r2SCAN+rVV10 gives a surface Ga atom (bonded to 5 O; 1.7 Å below the adsorbate-free surface's top heavy atom) beside reacted AlMe2Cl (split into CH3AlCl (on Ga and O) and CH3 (on Ga)) on pristine (010) facet of β-phase Ga2O3 (coverage 0.73 × 10¹⁴ cm⁻²) (remark: the surface is metastable, as it has a lower form; other products may be lower) a length of the shortest gallium–oxygen bond of 1.84 Å and a d_max(Ga–O) of 2.11 Å.